Ti3V [Cmcm] was studied in DFT-r2SCAN, where its titanium 3d density of states at the Fermi energy per eV per titanium atom equals 0.83 and its vanadium 3d density of states at the Fermi energy per eV per vanadium atom equals 0.37.
ScTaRuRh [F-43m, #216] was studied in DFT-r2SCAN, where its scandium 3d density of states at the Fermi energy per eV per scandium atom equals 0.40, its tantalum 5d density of states at the Fermi energy per eV per tantalum atom equals 0.90, its ruthenium 4d density of states at the Fermi energy per eV per ruthenium atom equals 0.57 and its rhodium 4d density of states at the Fermi energy per eV per rhodium atom equals 0.91.
Sc<sub>2</sub>Rh<sub>3</sub>In<sub>2</sub> [R-3m, #166] was studied in DFT-r2SCAN, where its scandium 3d density of states at the Fermi energy per eV per scandium atom equals 0.38, its rhodium 4d density of states at the Fermi energy per eV per rhodium atom equals 0.30, its indium 5s density of states at the Fermi energy per eV per indium atom equals 0.047 and its indium 5p density of states at the Fermi energy per eV per indium atom equals 0.48.
PtCu<sub>5</sub> [Cm, #8] was studied in DFT-r2SCAN, where its platinum 5d density of states at the Fermi energy per eV per platinum atom equals 0.34 and its copper 3d density of states at the Fermi energy per eV per copper atom equals 0.11.
Cs2AgSe6 [P-1] was studied in r2SCAN+rVV10, where its silver 4d density of states at the Fermi energy per eV per silver atom equals 0.19 and its selenium 4p density of states at the Fermi energy per eV per selenium atom equals 0.27.
Within r2SCAN+rVV10, Sr2RhIrGe2 [Ibam] is found to have a strontium 4d density of states at the Fermi energy per eV per strontium atom of 0.58, a rhodium 4d density of states at the Fermi energy per eV per rhodium atom of 0.32, an iridium 5d density of states at the Fermi energy per eV per iridium atom of 0.32, a germanium 4s density of states at the Fermi energy per eV per germanium atom of 0.054 and a germanium 4p density of states at the Fermi energy per eV per germanium atom of 0.25.
Ce2U3O10 [P-1] was studied in r2SCAN+U, where its cerium 5d density of states at the Fermi energy per eV per cerium atom equals 0.007, its cerium 4f density of states at the Fermi energy per eV per cerium atom equals 2.66, its uranium 6d density of states at the Fermi energy per eV per uranium atom equals 0.011, its uranium 5f density of states at the Fermi energy per eV per uranium atom equals 0.27 and its oxygen 2p density of states at the Fermi energy per eV per oxygen atom equals 0.025.
Within DFT-r2SCAN, MgVFe<sub>4</sub> [F-43m, #216] is found to have a vanadium 3d density of states at the Fermi energy per eV per vanadium atom of 0.27 and an iron 3d density of states at the Fermi energy per eV per iron atom of 0.26.